* substrate-free Hf0.5Zr0.5O2 film 6 cation layers thick, cut parallel to the (110) plane of the tetragonal P42/nmc crystal, indexed using lattice parameters 3.6, 3.6 and 5.2 Å, Hf planes alternating with Zr planes, 1 exchange(s) of type O → 2 Cl per 26 Å² on each of the two surfaces: r2SCAN+rVV10 (remark: not checked against measurements; the film left that phase as it relaxed, and what it became depends on the search) average bond length of 3-fold coordinated O at the surface with the lower vacuum level 2.08 Å, mean net Bader charge of O with 3 nearest-neighbor cations at the face with the lower E_vac -1.30 e, average bond length of 4-fold coordinated O at the surface with the lower vacuum level 2.24 Å, mean net Bader charge of O with 4 nearest-neighbor cations at the face with the lower E_vac -1.37 e